Computed values

Within PBEsol, orthorhombic LaGaO3 is found to have a hole self-trapping energy from the ab initio polaron equations of 0.27 eV, a hole polaron eigenvalue above the VBM from the ab initio polaron equations of 0.94 eV, an RMS radius of the self-trapped hole of 3.2 Å, a largest single-atom displacement induced by the self-trapped hole (STH) of 0.14 Å, a self-trapping energy of the electron polaron obtained by solving the polaron equations of 0.00 eV and a self-trapped electron level below the conduction band edge (polaron equations) of 0.00 eV.